- Li3BrCl2 [Fdd2]: r2SCAN meta-GGA m_h* (∥ c) 2.9 m₀, hole eff. mass (a direction) 3.5 m₀, b-axis hole mass m_h,b 24 m₀
- NaLiTl2Cl8 [I-4]: r²SCAN+rVV10 valence-band hole effective mass within the ab plane 3.3 m₀, m_h* (∥ c) 22 m₀
- KAg2AlF6 [R-3]: r2SCAN meta-GGA m_h* (∥ c) 40 m₀
- CeAg3Br7 [Cm]: r²SCAN+rVV10 m_h* (⊥ bc plane) 0.97 m₀, b-axis hole mass m_h,b 1.2 m₀, m_h* (∥ c) 21 m₀
- CsHgAsO4 [P-1]: r2SCAN meta-GGA effective mass of holes at 11° to the a-axis 2.4 m₀, hole effective mass at 7° from the b axis 5.6 m₀, m_h at 2° to the (001) plane normal 27 m₀
- PaZrMoO6 [P-31c]: r²SCAN+U valence-band hole effective mass within the ab plane 3.2 m₀
- BaCrUO6 [C2]: r²SCAN+U b-axis hole mass m_h,b 2.6 m₀, effective mass of holes at 22° to the a-axis 5.1 m₀, hole eff. mass (21° from [101]) 16 m₀
- NaYb2OsO6 [Pmn2_1]: r2SCAN meta-GGA hole eff. mass (a direction) 3.5 m₀, m_h* (∥ c) 4.5 m₀, b-axis hole mass m_h,b 4.8 m₀
- NaSr2BiO [P4/mmm]: r²SCAN+rVV10 valence-band hole effective mass within the ab plane 0.65 m₀, m_h* (∥ c) 0.066 m₀
- CsIn2Sn2Cl7 [Imm2]: r²SCAN+rVV10 hole eff. mass (a direction) 0.25 m₀, m_h* (∥ c) 1.4 m₀
- KAuCl2 [R-3m]: r²SCAN+rVV10 valence-band hole effective mass within the ab plane 11 m₀, m_h* (∥ c) 1.7 m₀
- CsAcSeS [R3m]: r²SCAN+rVV10 valence-band hole effective mass within the ab plane 1.8 m₀, m_h* (∥ c) 31 m₀
- Ba3Ce2O6 [C2/m]: r²SCAN+U b-axis hole mass m_h,b 7.6 m₀, m_h* (∥ c) 8.2 m₀, m_h* (⊥ bc plane) 35 m₀
- Ag2SiAs2 [I-42d]: r2SCAN meta-GGA valence-band hole effective mass within the ab plane 0.36 m₀, m_h* (∥ c) 0.063 m₀
- Li2CdW2O8 [P-1]: r2SCAN meta-GGA hole eff. mass (15° from [111]) 0.47 m₀, effective mass of holes at 7° to the a-axis 1.5 m₀, hole eff. mass (15° from [01−1]) 7.7 m₀
- Sc2TiSe4 [C2/m]: r2SCAN meta-GGA b-axis hole mass m_h,b 1.0 m₀, effective mass of holes at 6° to the a-axis 1.2 m₀, m_h at 6° to the (001) plane normal 2.5 m₀